Calculated properties

r²SCAN+rVV10 predicts that a Hf atom (bonded to 4 Cl, and to 2 O of the surface) of intact adsorbed HfCl4 on Si(111) with a full monolayer of OH in on-top sites (at a coverage of 0.87/nm²) (remark: an idealized termination) has a shortest bond length Hf-Cl of 2.32 Å, a longest bond length Hf-Cl of 2.49 Å, a shortest bond length Hf-O (to the surface) of 2.20 Å, a longest bond length Hf-O (to the surface) of 2.32 Å and a height above the adsorbate-free surface's top heavy atom of 1.6 Å.